Calculated properties

crystal & system & theory & remark & binding energy of the occupied level numbered 19 from the HOMO, degenerate sets counted once [eV] \\
\hline
gaseous Rh(allyl)(CO)3 & name: (allyl)tricarbonylrhodium & G0W0@ωB97X-D3(BJ)//ωB97X-D3(BJ) & not checked against measurements & 34.8 \\
gaseous POCl2 & name: dichlorooxophosphorus & G0W0@ωB97X-D3(BJ)//ωB97X-D3(BJ) & not checked against measurements & 31.5 \\